Computed values

According to r2SCAN+SOC, the (100) surface of W7Ag (Cmmm) (7.9 Å film) has an electronic density of states near the Fermi level (within about 0.2 eV) of 0.677 states/eV per atom.
According to r2SCAN+SOC, a neutral Al vacancy (site 2 of 2) in TiPd4Al3 (R-3m) (32-atom cell) has an electronic density of states near the Fermi level (within about 0.4 eV) of 0.509 states/eV per atom.
According to HSE06, substitutional Zn on the Ti site in AlB2-type TiB₂ (P6/mmm) (1 of 8 replaced) has an electronic density of states near the Fermi level (within about 0.4 eV) of 0.129 states/eV per atom.
According to HSE12s, the Ti-Ta-Nb-Ru compound Ti₃Ta₂NbRu₆ (P4mm) has an electronic density of states near the Fermi level (within about 0.4 eV) of 0.635 states/eV per atom.
At the r2SCAN+rVV10 level, ScGeSbTe₄ (Cm) shows a direction-averaged hole mass m_h (harmonic mean) of 0.232 m0.
According to r2SCAN, the (100) surface plane of Au-Ag-Cu compound Au₂Ag₃Cu₂ (Cmmm) (film thickness 10.2 Å) has a work function φ of 4.44 eV.
According to PBEsol, the (11-20) surface plane of Co-Pd-Ni compound CoPdNi₅ (R3m) (film thickness 6.3 Å) has a work function φ of 4.66 eV.
According to PBEsol, substitutional Cr on the Mn site in V-Mn-Fe compound V₃Mn₂Fe (P4/mmm) (1 of 8 replaced) has an electronic density of states near the Fermi level (within about 0.4 eV) of 0.865 states/eV per atom, a spin polarization P close to the Fermi level of 13.06 % and a highest spin magnetic moment among all atomic sites of 0.420 μB.